At the ωB97X-D3(BJ) level, the gas-phase abstraction Co(tmeda)Cl2 + O → Co(CH3N(CH2)CH2CH2N(CH3)CH3)Cl2 + OH (tmeda: tetramethylethylenediamine) (remark: spin-contaminated) shows a partial atomic charge (Hirshfeld) on Co in product 1 of 0.19 e.
According to ωB97X-D3(BJ), the gas-phase abstraction reaction of CoH(PF₃)₄ with CH₃ to give Co(PF₃)₄ and CH₄ has a partial atomic charge (Hirshfeld) on Co in product 1 of -0.24 e, a newly formed C–H bond distance in product 2 of 1.10 Å, a Mayer's bond order for the new carbon-hydrogen bond in the second-listed product of 1.00 and a Hirshfeld charge on C in the second product of -0.17 e.